Computed values

With PBEsol on r2SCAN geometries, we obtain for substitutional platinum on an palladium site in a-Pd₇₈Cu₆Si₁₆ (averaged over sites) (remark: not checked against measurements; a learned potential made the glass; sites were chosen for an easy hop of the host's atom) a binding energy to a neighboring Pd vacancy (positive = attractive) of 0.01 eV.